Calculated properties

* reaction 3 MoH2Cp2(g) + SiH3N(CH3)2(g) → Mo3Si(s) + 6 CpH(g) + CH3NCH2(g) + 2 H2(g): rev-vdW-DF2 (remark: this method missed its lab check, putting depositions too far uphill) electronic energy of reaction 0.67 eV, reaction free energy at 200 °C with each gas at 1 bar -3.07 eV, reaction free energy at 300 °C with each gas at 1 bar -3.85 eV, reaction free energy at 400 °C with each gas at 1 bar -4.60 eV
* the reaction TiCpCl3(g) + 5/2 [AlCl3]2(g) + 15/2 H2(g) → Al3Ti(s) + AlCp(g) + AlCl3(g) + 15 HCl(g): optB88-vdW//rev-vdW-DF2 (remark: this method missed its lab check, putting depositions too far uphill) electronic energy of reaction 20.45 eV, reaction free energy at 200 °C with each gas at 1 bar 16.03 eV, reaction free energy at 300 °C with each gas at 1 bar 15.14 eV, reaction free energy at 400 °C with each gas at 1 bar 14.26 eV